Computed values

Compound	Space group	Theory	Remark	Result
NbRhGe	Pnma	r2SCAN	-	states at the Fermi level 0.20 per eV per atom
Ni4CuZn5	P4/mmm	r2SCAN	metallic, and in good metals electrons carry most of the heat	electronic thermal conductivity by Wiedemann Franz at 300 K 150 W/(m K); bulk over shear modulus 2.76; longitudinal sound speed 5.20 km/s; transverse sound speed 2.57 km/s; mean sound speed 2.88 km/s; Debye temperature 378 K; minimum lattice thermal conductivity 1.1 W/(m K)
SrIn2CrBr6	P-1	HSE06	-	sizes of the largest moments within atomic spheres (Cr) 3.56 μB
ScMgAuGa	F-43m	r2SCAN	-	wavelength (dip in reflectance) 540 nm; reflectance (dip in reflectance) 43 %
MnGa2Cl8	Pc	r2SCAN+U+rVV10	-	mean Bader basin volume (Mn) 11.4 Å³; mean Bader basin volume (Ga) 11.0 Å³; mean Bader basin volume (Cl) 30.9 Å³
Rb2PdF5	P4/mmm	r2SCAN	-	mean electron mass 0.73 m_e
Li3(SO3)(OH)	P21/m	r2SCAN+SOC	-	r2SCAN gap with the coupling 5.54 eV
SrLaMnSbO6	Pc	r2SCAN+U	-	electrons per atom (filled shells, La 5d) 1.2; band centre from the valence band top (filled shells, La 5d) -3.75 eV; electrons per atom (filled shells, La 4f) 0.2; band centre from the valence band top (filled shells, La 4f) -2.90 eV; electrons per atom (filled shells, Mn 3d) 5.2; band centre from the valence band top (filled shells, Mn 3d) -2.38 eV
Sr3Zn2Ge4	C2/m	r2SCAN	metallic, and in good metals electrons carry most of the heat	electronic thermal conductivity by Wiedemann Franz at 300 K 7.7 W/(m K); bulk over shear modulus 1.31; longitudinal sound speed 4.53 km/s; transverse sound speed 2.79 km/s; mean sound speed 3.08 km/s; Debye temperature 315 K; minimum lattice thermal conductivity 0.67 W/(m K)
Li4Fe3Cr3Nb2O16	Cm	r2SCAN+U	-	mean Bader charge (Li) 0.90 e; mean Bader charge (Fe) 1.90 e; mean Bader charge (Cr) 1.86 e; mean Bader charge (Nb) 2.88 e; mean Bader charge (O) -1.29 e
Ca2ThPuN4	P2/m	r2SCAN	-	electron density of states mass 15 m_e; effective density of conduction states at 300 K 1.4e+21 per cm³; distance to the next conduction band of its spin 0.00 eV; hole mass 1.1 m_e; hole density of states mass 1.0 m_e; effective density of valence states at 300 K 2.7e+19 per cm³
PtCu3Au2	Cmmm	r2SCAN	-	absorption of a small sphere in water (400 to 700 nm) 21 μm²/μm³; absorption of a small sphere in water (700 to 1350 nm) 4.2 μm²/μm³